PBE gives a neutral gallium-site vacancy in wurtzite GaP (36-atom simulation cell, Ga-rich chemical potentials) (remark: doubtful) a defect formation enthalpy ΔHf of 4.12 eV.
RPBE gives neutral nitrogen at an interstitial site in HfZrH4 (C2/m) (24-atom host supercell, chemical potentials taken from the elemental phases) (remark: doubtful: it includes the strain energy of another functional's geometry) a defect formation enthalpy ΔHf of 0.25 eV.